DFT results

[M06-SX] Ca₃Sc₄O₉ (space group R3̄): computed minimum direct energy gap = 5.567 eV
[DFT-PBEsol] K3GaP2O8 (space group C2/m): static dielectric constant κ = 9.5
[rev-vdW-DF2] ZrTi₂AgN (space group P4/mmm): D(E) averaged from about 0.4 eV below to about 0.4 eV above EF = 0.826 states/eV per atom
[r2SCAN-L] Zn2SSe (space group R3m), -1% biaxial strain in the (0001) plane: cell volume per atom = 21.0 Å³/atom
[HSEsol+SOC] ordered Mo₀.₇₅W₀.₂₅ (space group Pm3̄n), on the lattice of Ta3W: computed electronic band gap = 0.00 eV
[DFT-HSE06] SrCu₂O₂ (space group I4₁/amd), -1% uniaxial strain along [001]: computed electronic band gap = 3.22 eV [expt.: unstrained SrCu2O2 (I41/amd): band gap = 3.3 eV (298 K)]
[DFT-r2SCAN] TaRh₂Al₃ (space group P4/mmm): ΔHf = -0.86 eV atom⁻¹
[DFT-PBEsol] TiIr₂In (space group P4/mmm), on the lattice of ScIr2In: in-plane ρλ product = 75.58 10⁻¹⁶ Ω m², ρλ figure of merit for c-axis transport = 6.107 10⁻¹⁶ Ω m²
[HSE12s+SOC] Hf₂S (space group P6₃/mmc), +2.4% biaxial strain in the (10-10) plane, other dimensions held: energy relative to the unstrained structure = 23.68 meV per atom, average in-plane stress (tensile positive) = 7.701 GPa
[DFT-r2SCAN] WRhCu₄ (space group F4̄3m): theoretical density = 12.20 g/cm^3, mean nearest-neighbour (NN) spacing = 2.487 Å, a = 6.653 Å, ⟨dNN⟩ (W site, 16-fold coordination) = 2.789 Å
[GAM] Y₃Zn₂Si (space group P4/mmm): D(E) averaged from about 0.2 eV below to about 0.2 eV above EF = 0.756 states/eV per atom
[HISS] RbK2ReO4 (space group I-4): computed minimum direct energy gap = 4.203 eV
[DFT-PBEsol] FeCo₂AlC (space group P4/mmm), -2% biaxial strain in the (100) plane: net magnetic moment μ = 0.17 μB per atom
[PBEsol+SOC] Ca4Po3S (space group Pm-3m): hole eff. mass (directional harmonic avg.) = 0.164 m₀
[PBEsol+D3(BJ)] ordered In₀.₆Al₀.₄Sb (space group I4̄m2): cell volume per atom = 31.4 Å³/atom
[DFT-HSE06] W₃N (space group P6₃22) (remark: without LO-TO splitting): highest-frequency Γ mode without LO–TO splitting = 648 cm^-1